Compound & Case & Method & Remark & d(Ti–H) [angstrom] & Shortest Ti–Si bond length [angstrom] & Longest Ti–Si bond length [angstrom] & Ti(surface)-C(adsorbate) bond distance [angstrom] \\
\hline
bare (001) surface of C54-TiSi$_2$ & surface Ti atom (bonded to H and 8 Si, and to C of the adsorbate; level with the adsorbate-free surface's top heavy atom) beside reacted Ta(NMe2)5 (split into C8H24N4Ta (on Si and Ti) and C2H6N (on Ti)), coverage 0.64 per nm² & r2SCAN+rVV10 & the thin slab distorts; the surface is metastable, as it has a lower form; other products may be lower & 2.15 & 2.54 & 2.86 & 2.64 \\